KTe₃V₃ (space group #2); r2SCAN+rVV10; magnetic moment: 0.00 μ_B/atom
C₈Sn₂Ti₇V₂ (space group #156); r2SCAN meta-GGA (remark: the magnetic order is undecided); magnetic moment: 0.03 μ_B/atom
HfRhTe (space group #129); r2SCAN meta-GGA; magnetic moment: 0.00 μ_B/atom
Cs2InBi3 (space group R3m); r2SCAN+rVV10; magnetic moment: 0.00 μ_B/atom
CsCl-type IrSc; r2SCAN meta-GGA; magnetic moment: 0.00 μ_B/atom
O₇Sc₂Si₂ (space group #96); r2SCAN meta-GGA; magnetic moment: 0.00 μ_B/atom
Ba₂O₅Sc₂ (space group #127); r2SCAN meta-GGA; magnetic moment: 0.00 μ_B/atom
Al₁₉Cu₆Se₃₂ (space group #8); r2SCAN meta-GGA (remark: the magnetic order is undecided); magnetic moment: 0.00 μ_B/atom
Bi₂CaO₆ (space group #136); r2SCAN+rVV10; magnetic moment: 0.00 μ_B/atom
NNiZr₃ (space group #63); r2SCAN meta-GGA; magnetic moment: 0.00 μ_B/atom
ordered ZrSe₀.₅S₁.₅ (space group #44); r2SCAN+rVV10; magnetic moment: 0.00 μ_B/atom
Cu₃O₆Y₂ (space group #12); r2SCAN+U; magnetic moment: 0.00 μ_B/atom
BaCl₆Cs₄ (space group #167); r2SCAN meta-GGA; magnetic moment: 0.00 μ_B/atom
Al₃F₂₄GdIn₁₁Na (space group #65); r2SCAN meta-GGA (remark: the magnetic order is undecided); magnetic moment: 0.17 μ_B/atom
Be₄Ga₂Si₅Th₅ (space group #164); r2SCAN meta-GGA; magnetic moment: 0.00 μ_B/atom
B3P2N (space group Cmc21); HSE06+D3; magnetic moment: 0.00 μ_B/atom
Cu₂K₂S₄Ti (space group #132); r2SCAN meta-GGA; magnetic moment: 0.00 μ_B/atom
BiNaS₂ (space group #43); r2SCAN+rVV10; magnetic moment: 0.00 μ_B/atom
Co₆H₅O₁₂ (space group #11); r2SCAN meta-GGA (remark: the magnetic order is undecided); magnetic moment: 0.00 μ_B/atom
Al₂₃GdO₄₈Si₆ (space group #6); r2SCAN meta-GGA (remark: the magnetic order is undecided); magnetic moment: 0.09 μ_B/atom
As₄CsIr₃Ru (space group #28); r2SCAN meta-GGA; magnetic moment: 0.00 μ_B/atom
Ba₂O₅SmTl (space group #62); r2SCAN meta-GGA (remark: 4f moments left out); magnetic moment: 0.00 μ_B/atom
GdLaLi₂Nb₂₀O₃₂ (space group #1); r2SCAN meta-GGA (remark: the magnetic order is undecided); magnetic moment: 0.12 μ_B/atom
Ga₉Ni₂Sc₃ (space group #71); r2SCAN meta-GGA; magnetic moment: 0.00 μ_B/atom
RaHfSe3 (space group Pnma); r2SCAN+rVV10; magnetic moment: 0.00 μ_B/atom
Al₃Be₂Cu₂LiMg₂S₁₀ (space group #4); r2SCAN meta-GGA; magnetic moment: 0.00 μ_B/atom
Ag₇Al₈INiTe₁₅ (space group #1); HSEsol; magnetic moment: 0.00 μ_B/atom
Li2Mg2Hf3B10 (space group P3m1); r2SCAN meta-GGA; magnetic moment: 0.00 μ_B/atom
Cd2ZnBeS4 (space group I-4); r2SCAN+rVV10; magnetic moment: 0.00 μ_B/atom
Be₄Ge₁₉Sr₄ (space group #217); r2SCAN meta-GGA; magnetic moment: 0.00 μ_B/atom
Rb3Zr2I7 (space group C2/c); DFT (PBEsol); magnetic moment: 0.00 μ_B/atom
CaFe₁₅InO₄₈Si₁₅ (space group #1); r2SCAN+U (remark: the magnetic order is undecided); magnetic moment: 0.06 μ_B/atom